First-principles data

With r2SCAN ΔSCF on r2SCAN+rVV10 geometries, we obtain for an O atom (in C3H9HfO3; bonded to C and Hf, and to Si of the surface) of reacted Hf(OMe)4 (split into C3H9HfO3 (on O and Si) and CH3O (on Si)) on dried amorphous SiO2, with strained, exposed Si and 1.4 free OH per nm² (coverage 0.69 per nm²) (remark: its lab check passed, but had no case like this; one small patch, and a learned potential made the glass; the surface is metastable, as it has a lower form; other products may be lower) an O 1s core-level binding energy (CLBE, from the surface's pre-adsorption vacuum level, aligned to one measured peak) of 539.08 eV, an O 1s CLS relative to the substrate component of 0.91 eV, an O 1s BE shift from the substrate line (initial-state part only) of 1.05 eV and a final-state relaxation term in BE(O 1s) − BE(substrate O 1s) of -0.14 eV. With r2SCAN ΔSCF, we obtain for an O atom (neighbours In at 2.01 Å (which has 5 O), In at 2.08 Å (6 O), In at 2.16 Å (5 O); 2.69 Å from the defect) at an O vacancy (charge +2; the missing O was bonded to 2 In and 2 Zn; nearest metals Zn at 2.2 Å, In at 2.4 Å, In at 2.5 Å, Zn at 2.7 Å and Ga at 3.4 Å) in amorphous 3:1:1 indium-gallium-zinc oxide (remark: not checked against measurements; a learned potential made the glass; without the cell's charged background, about 0.2 eV higher per unit of positive charge) an O 1s XPS binding energy shift vs. the mean over O atoms in the defect-free film of -0.18 eV. Calculations on the ionizing collision of an electron with a free NFCl2 molecule producing NFCl + Cl⁺ + 2e with r2SCAN-D4//ωB97X-D3(BJ) (remark: not checked against measurements) yield a thermodynamic threshold (T = 0 K) of 14.43 eV. With r2SCAN, we obtain for interstitial hydrogen near the 4H-SiC(1-100)/SiO2 interface (1.8 Å into the amorphous SiO2 from interface 1, bonded to 1 O at charge +1, bonded to 1 O at charge -1) (remark: one site in one model; the H stays a proton, with its electrons on the stack's own atoms; the same calculation in HSE06 missed its lab check) an effective correlation energy U_eff at charge state 0 of 0.29 eV. Calculations on Ag hopping between interstitial positions in NiSi (space group Pnma) (axes b < a < c) with r2SCAN (remark: not checked against measurements) yield an E_m along [010] of 2.24 eV, a migration barrier within the (100) plane of 2.46 eV, a migration energy for three-dimensional diffusion of 2.52 eV and a transition-state solution energy of Ag, highest saddle, vs. elemental bulk Ag of 5.07 eV. Calculations on an O vacancy with added H near the interface of Al2O3 on GaN(0001) (0.8 Å into the amorphous Al2O3 from interface 1, the Ga face, (0001), of GaN against Al2O3) with r2SCAN (remark: one site in one model; a lower structure may be missing; not checked against measurements) yield a binding energy with respect to free atomic hydrogen for a mid-gap Fermi level in GaN (positive means favourable) of 3.19 eV. With r2SCAN ΔSCF on r2SCAN+rVV10 geometries, we obtain for a Cl atom (bonded to Si, and to Ta of the surface) of intact adsorbed SiMe3Cl on bare cubic TaN(100), distorted (coverage 0.65 per nm²) (remark: not checked against measurements; the thin slab distorts; the surface is metastable, as it has a lower form; the slab is probably too thin, so it may be 0.4 eV off; at best metastable, as a reacted form is lower; the hole is probably overscreened in this small cell) a core-level Cl 2p3/2 binding-energy shift (relative to Cl bonded to Si in gaseous SiMe3Cl, after adding the adsorbate-free surface's work function) of -0.69 eV and a final-state (screening) part of the Cl 2p3/2 shift (relative to Cl bonded to Si in gaseous SiMe3Cl, after adding the adsorbate-free surface's work function) of -2.21 eV. Calculations on one N atom replacing one O atom in amorphous In-Ga-Zn oxide (In:Ga:Zn atomic ratio 3:1:2) (at an O site originally bonded to In at 2.08 Å, In at 2.16 Å, In at 2.20 Å, In at 2.28 Å, Fermi level at the conduction band minimum, against ½N2 and ½O2) with HISS (remark: a learned potential made the glass; not checked against measurements, and a related check on crystals missed; a single hole may be bound too weakly; one site in one model) yield an E^f (q = 0) of 5.08 eV. With ωB97M-V//ωB97X-D3(BJ), we obtain for the gas-phase dissociative electron attachment e⁻ + SiF3(OMe) → SiF3 + OCH3⁻ (remark: not checked against measurements) a thermodynamic threshold (T = 0 K) of 3.93 eV. With DD-RSH-CAM, we obtain for Cr on La's site in hexagonal La2O3 (space group P-3m1) a nearest-neighbour distance d_NN of Cr (neighbour: O), charge +3 of 1.60 Å, a Cr dopant offset from the lattice site at q = +3 of 0.73 Å, a nearest-neighbour distance d_NN of Cr (neighbour: O), charge +2 of 1.64 Å, a Cr dopant offset from the lattice site at q = +2 of 0.77 Å, a nearest-neighbour distance d_NN of Cr (neighbour: O), charge +1 of 1.76 Å and a Cr dopant offset from the lattice site at q = +1 of 0.75 Å. Calculations on the reaction Hf(NEtMe)4 → Hf(NEtMe)3* + NEtMe* (dissociative adsorption) on β-Si3N4(0001) without adsorbates (1.50 nm² cell) with ωB97M-V//r2SCAN+rVV10 (remark: r2SCAN+rVV10 missed its lab check on barriers) yield a barrier height referenced to the adsorbed state of 1.10 eV and a transition state energy with respect to the isolated reactants of -5.31 eV. Calculations on a defect pair of Ga-site Si and an As vacancy in AsGa (net spin 0 μB at charge 0 and 1 μB at charge -1) with r2SCAN (remark: the same atoms are lower as another defect; this method missed its lab check) yield an acceptor ionization energy (0/−1) of 0.87 eV and a (0/−1) defect level below the bottom of the conduction band of 0.09 eV. With LAK + Boltzmann transport with a constant mean free path, we obtain for delafossite CoPdO2 (space group R-3m) (r2SCAN structure) (remark: not checked against measurements) a [ρ(B) − ρ(0)]/ρ(0) (orbital, B ⊥ J, mean of three axes, Bλ = 100 T nm) of 0.15 %, a [ρ(B) − ρ(0)]/ρ(0) (orbital, B ⊥ J, mean of three axes, Bλ = 1000 T nm) of 12 %, an orbital LMR at B × MFP = 100 T nm (mean of three axes) of 0.003 % and an orbital LMR at B × MFP = 1000 T nm (mean of three axes) of 0.19 %. Calculations on the reaction CHNH2* → NH2* + CH* on Ru(10-11) with RPBE//rev-vdW-DF2 (remark: not checked against measurements) yield a reaction energy at infinite separation of the adsorbed species of -1.20 eV. Calculations on a Zn atom (bonded to 4 O at 1.91 to 2.03 Å) in InGaZnO4 (amorphous) (defect-free, quenched sample 3) with HSE06 on r2SCAN geometries (remark: such values missed their lab check; a learned potential made the glass) yield a ⁶⁷Zn C_Q of 17.4 MHz. Calculations on thermal ALD of Ir on Ir(111) using CpIr(1,3-butadiene) and H2O2 (doses: 10 Pa for 2 s then 100 Pa for 10 s, with 5 s purges) with a mean-field microkinetic model on optB88-vdW//rev-vdW-DF2 (worse than guessing on published processes) (remark: this model missed its lab check; the model has no sink for the precursor's carbon, so any that stays limits growth; self-limited growth) yield a net Ir GPC at 300 °C of 1.9 atoms/nm². Calculations on interstitial C in diamond cubic Si (space group Fd-3m) (charge -1, Cs symmetry) with RPBE at r2SCAN's lattice yield a ⟨d(C–Si)⟩ (defect C, 3 neighbors, 64-site cell, 1 k-point) of 1.796 Å. Calculations on the gas-phase dissociative ionization e⁻ + SnCl2(CO) → SnCl(CO)⁺ + Cl + 2 e⁻ with ωB97M-V//ωB97X-D3(BJ) (remark: not checked against measurements) yield a thermodynamic threshold (T = 0 K) of 10.79 eV. With transition-state theory on r2SCAN+rVV10, we obtain for Mo(CO)6 adsorbed on a full inhibitor layer of (dimethylamino)trimethylsilane (bound by SiMe3(NMe2) → SiC5H14N* + ½ H2; 2.0 per nm²) on pristine Mo(110) (1.54 nm² cell, gas at 10 Pa) (remark: not checked against measurements; it binds more strongly between the inhibitors; its electronic state is in doubt; with estimated vibrations) a log10(equilibrium coverage) of the molecularly adsorbed species at 250 °C, as a fraction of sites and with reactions neglected of -10.2. With r2SCAN on HSE06 geometries, we obtain for a defect pair of O-site F and interstitial H in sapphire (Al2O3) (charge +1, spin 1/2, about C1 symmetry, nucleus: O with 4 Al at 1.84 to 1.99 Å and 1 H at 2.04 Å, 2.04 Å from the atom with the most spin) (remark: this charge is never the stable one; in a test radical the isotropic part was over 25% off the all-electron value) a ¹⁷O hyperfine coupling (A_xx + A_yy + A_zz)/3 of -44.2 MHz and a ¹⁷O anisotropic hfi parameter (A∥ − a)/2 of -9.81 MHz. With r2SCAN, we obtain for Cu4Ge4Lu3 (space group Immm) (r2SCAN structure, axes a < b < c) a ballistic conductance per unit area across the (001) plane of 0.189 ×10¹⁵ S/m², a ballistic conductance per unit area across the (100) plane of 0.299 ×10¹⁵ S/m², a ballistic conductance per unit area across the (010) plane of 0.227 ×10¹⁵ S/m², a ballistic conductance per unit area across the (110) plane of 0.295 ×10¹⁵ S/m², a ballistic conductance per unit area across the (101) plane of 0.294 ×10¹⁵ S/m² and a ballistic conductance per unit area across the (011) plane of 0.231 ×10¹⁵ S/m². With PBEsol on r2SCAN+rVV10 geometries, we obtain for Ga-doped rutile TiO2 with 2 Ga replacing Ti and 1 O vacancy per 8 formula units (lowest arrangement found, (101) film clamped to the lattice of SnO2, space group P1, the ideal rutile cell's axes) (remark: this method missed its lab check; for one orientation of the dopants) an optical relative permittivity parallel to a of 5.55, a bb component of the electronic dielectric tensor of 5.74 and an ε_∞ (E ∥ c) of 6.71. With r2SCAN+rVV10, we obtain for an m-HfO2 (-111) slab in vacuum (P21/c, 5 cation layers) (with 1 NH3 taken up on each face per 44 Å² cell) (remark: not checked against measurements; sensitive to the arrangement of H) a size of the vacuum-level shift from one face to the other of 0.00 eV and an ionization energy shift with respect to the bare film (referenced to the bulk band edge, average of both faces) of -1.59 eV. With PBEsol, we obtain for polar orthorhombic Hf0.5Zr0.5O2 with Ce substituting for 12.5% of the cations (stress-free, one quasi-random Hf14Zr14Ce4O64 cell) an average low-frequency dielectric constant at constant strain of 27.0, a κ along the long axis a (static, fixed strain) of 23.4, a clamped static relative permittivity along b of 28.8 and an ε_cc(0) at fixed strain, c being the polar axis of 28.9. Calculations on gaseous MoBr4⁻ (quartet, anion of: molybdenum tetrabromide) with ωB97X-D3(BJ) yield a Mo Hirshfeld charge of 0.36 e, a minimum Hirshfeld charge on a single Br atom of -0.37 e, a maximum Br partial atomic charge (Hirshfeld) of -0.31 e, an integrated spin density on the Mo atom (Hirshfeld partitioning) of 2.48, a minimum Hirshfeld spin population on any Br atom of 0.12 and a maximum Hirshfeld N_α − N_β on one Br atom of 0.14. With B3LYP-D4/C-PCM, we obtain for the aqueous cleavage of the Si-H bond of Si(SiH3)3-H (a cluster model of silicon) by water (3 further explicit waters, in pure water, associative path) (remark: this method missed its lab check) a Gibbs free energy increase at 25 °C between the two points that define the ωB97M-V barrier of 155.7 kJ/mol. Calculations on one impact of a neutral 4 eV Xe atom on pristine Pt(111) (incident at 45° from the normal, on a line that passes 1.69 Å from Pt at the top and 0.41 Å from Pt at the top, slab at 0 K, depths below the host's highest atom, negative above it) with r2SCAN molecular dynamics (remark: one trajectory, not a mean) yield a projectile–nearest-atom separation at 143 fs of 2.36 Å, a projectile–nearest-atom separation at 179 fs of 2.85 Å, a projectile–nearest-atom separation at 245 fs of 2.99 Å, a projectile–nearest-atom separation at 305 fs of 3.62 Å, a projectile–nearest-atom separation at 365 fs of 4.16 Å and a projectile–nearest-atom separation at 425 fs of 4.61 Å. Calculations on NH2CH2CH2NH adsorbed on Al/Ni-terminated NiAl(110) with rev-vdW-DF2 yield a d_min(N–Al), adsorbate N to surface Al of 1.94 Å, a d_min(N–Ni), adsorbate N to surface Ni of 2.08 Å, a r_max(N–C), adsorbate-internal bonds of 1.49 Å and a C–C bond distance in the adsorbate of 1.53 Å. With PBEsol, we obtain for Co-site Mg in CoSi (space group P2_13) (remark: not checked against measurements; may not be converged with the cell's size) a formation energy relative to the most stable Mg site in the extreme Co-rich limit, where a native defect has zero formation energy of 3.26 eV, a formation energy relative to the most stable Mg site in the extreme Si-rich limit, where a native defect has zero formation energy of 0.00 eV and a formation energy relative to the most stable Mg site, at the midpoint of the chemical potential range of 1.23 eV. With r2SCAN+rVV10 with HSE06 band edges, we obtain for interstitial O in cristobalite-like GeSe2 (space group I-42d) (remark: a lower state may be missing; the guest may have taken a host atom's site) a (+2/0) defect level above the top of the valence band of 0.35 eV, a (+2/0) defect level below the bottom of the conduction band of 2.03 eV, a (0/−2) defect level above the top of the valence band of 1.92 eV and a (0/−2) defect level below the bottom of the conduction band of 0.45 eV. With CCSD(T)//PBE0-D3(BJ), we obtain for the gas-phase reaction B(OtBu)3 + HF → BF(OtBu)2 + tBuOH (remark: not checked against measurements) an enthalpy change of the reaction at 298 K of -15.8 kJ/mol. Calculations on the reaction Mo(C6H6)2 → C12H11Mo* + H* (by C-H scission) on pristine Co(0001) (0.84 nm² cell) with optB88-vdW//r2SCAN+rVV10 (remark: not checked against measurements; a structure isn't fully relaxed) yield a reaction energy before product desorption, relative to the separated reactants, with the surface annealed of -1.62 eV.